Computed values

Calculations on indium incorporated on the gallium sublattice (In_Ga) (site 1 of 2) in Al4Ga3N7 in R-3m (11.1% In doping) with DD-RSH-CAM+SOC yield a calculated max. energy gap near EF of 4.615 eV and a calculated E_LUMO − E_HOMO of 4.615 eV.

Calculations on gold incorporated on the zinc sublattice (Au_Zn) in Ag2Cl4Zn in I-4 (1/5 substitution) with DFT-PBEsol yield a total spin magnetic moment of the cell of 0.996 μ_B and a highest spin magnetic moment among all atomic sites of 0.203 μ_B.